First-principles data

crystal & space group & method & dimensionless e-ph coupling constant \\
\hline
BiLaCa & I4/mmm & linear response in PBEsol & 0.23 \\
ZrHfN & P3m1 & linear response in PBEsol & 0.71 \\
Be2Pt2Th & I4/mmm & linear response in PBEsol & 0.42 \\
AlCaLi2 & Fm-3m & linear response in PBEsol & 0.53 \\
CdPd2Ca2 & Immm & linear response in PBEsol & 0.18 \\
CdPdBa2 & Amm2 & linear response in PBEsol & 0.42 \\
MgGa2 & Imma & linear response in PBEsol & 0.99 \\
CuBa & P63/mmc & linear response in PBEsol & 0.19 \\
TaS & P-6m2 & linear response in PBEsol & 0.84 \\
SrPt5 & P6/mmm & linear response in PBEsol & 0.29 \\
TcTa & Pm-3m & linear response in PBEsol & 0.13 \\
NaLi4 & I4/m & linear response in PBEsol & 0.33 \\
AlPtZr & P-62m & linear response in PBEsol & 0.66 \\
TiLiSi & P4/nmm & linear response in PBEsol & 0.28 \\
Lu2Hf2TaAg3 & P4/mmm & linear response in PBEsol & 0.67 \\
PtRa7Na & I4mm & linear response in PBEsol & 0.31 \\